| Compound | Case | Method | Remark | Mean tilt of the tails from the surface normal [degrees] |
|---|---|---|---|---|
| bare CoSi2(111), ending in a Si-Co-Si trilayer | ordered monolayer of the carboxylic acid C11H5F17O2 (R-COOH → RCOO* + ½ H2, R = 1H,1H,2H,2H-perfluorodecyl), grafting density 2.34 molecules/nm², 2 per simulation cell | rev-vdW-DF2 | this kind of calculation missed its lab check; such tilts were far too large | 57.5 |
| bare Pt(111) | ordered monolayer of the phosphonic acid C18H39O3P (R-PO(OH)2 → RPO3H* + ½ H2, R = octadecyl), 4.28 molecules per nm², 2 per cell | rev-vdW-DF2 | this kind of calculation missed its lab check; such tilts were far too large | 40 |